compound, case, method, remark, calculated band gap (counting any defect levels) [eV]
polar o-HfO2 co-doped with cation-site La (6.25%) and anion-site F (3.12%), "stress-free, one quasi-random Hf30La2O62F2 cell", HSE, not checked against measurements, 6.06
cation-codoped polar orthorhombic ZrO2 containing Y (3.12% of cation sites) and V (3.12% of cation sites), "stress-free, one quasi-random Zr30YVO64 cell", HSE, not checked against measurements, 3.51